Simulation summary

According to r2SCAN, rhombohedral Cd3 Nb2 P3 Sb1 (R3m, rhombohedral) has a density of 5.785 g/cm³, a mean distance to the nearest neighbour of 2.514 Å, a lattice constant a of 8.254 Å, a lattice constant c of 10.77 Å, a mean distance from P to its 5 nearest neighbours of 2.533 Å and a mean distance from Sb to its 5 nearest neighbours of 2.819 Å.
According to r2SCAN, the S_Au[0] defect (site 1 of 2) in monoclinic Au2 S3 Sn1 (Cc, monoclinic) (36-atom cell, from the pure elements) has a formation energy of 1.54 eV.
At the MACE-MPA-0 (machine-learned potential) level, AgPS3 (C2/m) shows a formation energy of -0.18 eV/atom.
According to PBEsol, the Ti_Hf[0] defect (site 2 of 2) in monoclinic ordered Hf₀.₅Zr₀.₂₅Ti₀.₂₅O₂ (P2, monoclinic) (36-atom cell, from the pure elements) (remark: doubtful) has a formation energy of 1.68 eV.
At the r2SCAN level, the Ba_Ag defect in cubic Ag (Fm3̄m, cubic) (3.7% Ba) shows a lattice constant a of 4.176 Å, a mean distance from the doped site to its 12 nearest neighbours of 3.060 Å and a change in volume per atom of 5.237 %.
According to PBEsol+D3(BJ), the v_O[0] defect in hexagonal LiO (32-atom cell, O-rich) has a formation energy of 1.16 eV.
At the LDA level, stannite Cu2CdSnS4 (I-42m) shows a volume of 20.4 Å³/atom.
According to HSE06+D3(BJ), the (010) face of monoclinic Al1 As1 P1 Tl1 (Pm, monoclinic) (10.4 Å film) has a calculated smallest direct gap of 1.493 eV.
At the HSE06@PBE level, the (11-20) surface of Ga2AlAs3 (P3m1) (8.1 Å film) shows a calculated band gap of 1.74 eV.
At the PET-MAD-S 1.6+D3(BJ) (machine-learned potential) level, Cl substituting for S in 2H-WS2 (P63/mmc) (under +3% of biaxial strain in the (0001) plane, 1 in 16) shows a substitution energy of 0.73 eV.
According to PBEsol, the Sb_Te defect in trigonal ordered CdSe₀.₅Te₀.₅ (P3m1, trigonal) (1 in 9) (remark: doubtful: it includes the strain energy of another functional's geometry) has a substitution energy of 1.51 eV.
At the HSE06@PBE level, the (112̄0) face of rhombohedral ordered Mg₀.₅Zn₀.₅Se (R3m, rhombohedral) (8.2 Å film) shows an electron affinity of 3.38 eV.
According to PBE, the Fe_Co defect (4-fold site) in cubic Co₃O₄ (1 in 12) has a lattice constant a of 8.127 Å, a mean distance from the doped site to its 4 nearest neighbours of 1.942 Å and a change in volume per atom of 0.457 %.
At the HSE03 level, a two-dimensional crystal of trigonal Pt1 S2 (P3̄m1, trigonal) (2 layers) shows an electron affinity of 4.67 eV.
According to r2SCAN, a (010) thin film of Si1 Ti1 (about 9 Å thick, with Cu for the outermost Si) has a work function of 4.08 eV.
At the PBEsol level, monoclinic As4 Hf1 Mo1 (Cm, monoclinic) (remark: without LO-TO splitting) shows a highest zone-center phonon of 289 cm-1.